Simulation summary

| Compound | Space group | System | Method | Calculated electronic band gap [eV] |
|---|---|---|---|---|
| C12H8N2O4 | P-1, no. 2 | under 2 GPa pressure | PBEsol+D3(BJ) | 1.99 |